1. Rb2MgV3F12 (C2/m): r²SCAN+U plasma frequency 0.61 eV, rms Fermi velocity 1.01 ×10⁵ m/s, resistivity times mean free path 162 ×10⁻¹⁶ Ω m², lowest plasma frequency 0.03 eV, highest plasma frequency 1.06 eV, resistivity times mean free path along best axis 55.5 ×10⁻¹⁶ Ω m²
2. RbSrSnSe3 (Cmcm): r²SCAN+rVV10 plasma frequency 2.51 eV, rms Fermi velocity 10.4 ×10⁵ m/s, resistivity times mean free path 81.4 ×10⁻¹⁶ Ω m², lowest plasma frequency 0.14 eV, highest plasma frequency 4.34 eV, resistivity times mean free path along best axis 27.2 ×10⁻¹⁶ Ω m²
3. Au3In2Sn (Immm): r²SCAN plasma frequency 8.52 eV, rms Fermi velocity 13.1 ×10⁵ m/s, resistivity times mean free path 9.20 ×10⁻¹⁶ Ω m², lowest plasma frequency 8.29 eV, highest plasma frequency 8.70 eV, resistivity times mean free path along best axis 8.81 ×10⁻¹⁶ Ω m²
4. Y6Au2Se (P21/c): r²SCAN plasma frequency 1.43 eV, rms Fermi velocity 1.68 ×10⁵ m/s, resistivity times mean free path 44.5 ×10⁻¹⁶ Ω m², lowest plasma frequency 1.22 eV, highest plasma frequency 1.63 eV, resistivity times mean free path along best axis 35.9 ×10⁻¹⁶ Ω m²
5. Pt3GaB (R32): r²SCAN plasma frequency 3.22 eV, rms Fermi velocity 5.19 ×10⁵ m/s, resistivity times mean free path 26.0 ×10⁻¹⁶ Ω m², lowest plasma frequency 2.79 eV, highest plasma frequency 3.96 eV, resistivity times mean free path along best axis 19.3 ×10⁻¹⁶ Ω m²
6. Zr2Ir3Al (P63/mmc): r²SCAN plasma frequency 3.64 eV, rms Fermi velocity 3.54 ×10⁵ m/s, resistivity times mean free path 14.0 ×10⁻¹⁶ Ω m², lowest plasma frequency 3.40 eV, highest plasma frequency 4.07 eV, resistivity times mean free path along best axis 11.6 ×10⁻¹⁶ Ω m²
7. LaRuZn (P-62m): r²SCAN plasma frequency 2.70 eV, rms Fermi velocity 2.97 ×10⁵ m/s, resistivity times mean free path 21.7 ×10⁻¹⁶ Ω m², lowest plasma frequency 2.17 eV, highest plasma frequency 3.54 eV, resistivity times mean free path along best axis 13.6 ×10⁻¹⁶ Ω m²
8. W2Rh3Ir3 (Amm2): r²SCAN plasma frequency 4.34 eV, rms Fermi velocity 3.99 ×10⁵ m/s, resistivity times mean free path 11.4 ×10⁻¹⁶ Ω m², lowest plasma frequency 4.26 eV, highest plasma frequency 4.39 eV, resistivity times mean free path along best axis 11.1 ×10⁻¹⁶ Ω m²
9. Mg6AgZn (I4/mmm): r²SCAN plasma frequency 6.95 eV, rms Fermi velocity 10.8 ×10⁵ m/s, resistivity times mean free path 11.7 ×10⁻¹⁶ Ω m², lowest plasma frequency 6.69 eV, highest plasma frequency 7.08 eV, resistivity times mean free path along best axis 11.3 ×10⁻¹⁶ Ω m²
10. TaMo (P21/m): r²SCAN plasma frequency 6.00 eV, rms Fermi velocity 6.65 ×10⁵ m/s, resistivity times mean free path 9.70 ×10⁻¹⁶ Ω m², lowest plasma frequency 5.39 eV, highest plasma frequency 6.43 eV, resistivity times mean free path along best axis 8.39 ×10⁻¹⁶ Ω m²
11. Y3ScIn12 (P4/mmm): r²SCAN plasma frequency 5.84 eV, rms Fermi velocity 8.01 ×10⁵ m/s, resistivity times mean free path 12.6 ×10⁻¹⁶ Ω m², lowest plasma frequency 5.84 eV, highest plasma frequency 5.85 eV, resistivity times mean free path along best axis 12.6 ×10⁻¹⁶ Ω m²
12. Y6Fe2In (Immm): r²SCAN plasma frequency 1.63 eV, rms Fermi velocity 1.95 ×10⁵ m/s, resistivity times mean free path 39.1 ×10⁻¹⁶ Ω m², lowest plasma frequency 1.25 eV, highest plasma frequency 2.04 eV, resistivity times mean free path along best axis 27.0 ×10⁻¹⁶ Ω m²
13. Y3PdAl3 (C2/m): r²SCAN plasma frequency 2.38 eV, rms Fermi velocity 2.80 ×10⁵ m/s, resistivity times mean free path 27.3 ×10⁻¹⁶ Ω m², lowest plasma frequency 1.52 eV, highest plasma frequency 2.81 eV, resistivity times mean free path along best axis 19.7 ×10⁻¹⁶ Ω m²
14. MnPt5Zn4 (P4/mmm): r²SCAN plasma frequency 4.66 eV, rms Fermi velocity 7.06 ×10⁵ m/s, resistivity times mean free path 16.9 ×10⁻¹⁶ Ω m², lowest plasma frequency 4.55 eV, highest plasma frequency 4.71 eV, resistivity times mean free path along best axis 16.6 ×10⁻¹⁶ Ω m²
15. Ca2W2N5 (C2/m): r²SCAN plasma frequency 1.62 eV, rms Fermi velocity 3.14 ×10⁵ m/s, resistivity times mean free path 61.5 ×10⁻¹⁶ Ω m², lowest plasma frequency 0.40 eV, highest plasma frequency 2.57 eV, resistivity times mean free path along best axis 25.2 ×10⁻¹⁶ Ω m²
16. ordered Nb5Sn1.5Ge1.5 (Fmm2): r²SCAN plasma frequency 2.62 eV, rms Fermi velocity 3.15 ×10⁵ m/s, resistivity times mean free path 24.5 ×10⁻¹⁶ Ω m², lowest plasma frequency 2.35 eV, highest plasma frequency 3.01 eV, resistivity times mean free path along best axis 20.5 ×10⁻¹⁶ Ω m²